Calculated properties

tetragonal (P42/nmc) ZrO2 with Sc on 12.5% of the cation sites and W on 6.25% of the cation sites, stress-free, one quasi-random Zr26Sc4W2O64 cell by DFT-HSE06 (remark: not checked against measurements; the tetragonal cell is distorted, and is tetragonal only on average) → average high-frequency dielectric constant ε∞ 4.72